LiRhS2 (space group P-3m1), (10-10) surface, 9.3 Å film
functional: SCAN
remark: doubtful: it includes the strain energy of another functional's geometry
surface energy σ: 1.02 J/m2

Rb$_{2}$RhCo$_{2}$S$_{4}$ (space group Fmmm, orthorhombic), (110) face, 4.9 Å thick film
functional: r2SCAN+rVV10
remark: doubtful: it includes the strain energy of another functional's geometry
surface energy σ: 0.83 J/m2

LaNiAs$_{2}$ (space group P4/nmm, tetragonal), (100) face, 9.9 Å thick film
functional: mBEEF
remark: doubtful: it includes the strain energy of another functional's geometry
surface energy σ: 0.90 J/m2

Rb3AuSn4 (space group Pmmn), (100) surface, 14.1 Å film
functional: DFT-r2SCAN
surface energy σ: 0.26 J/m2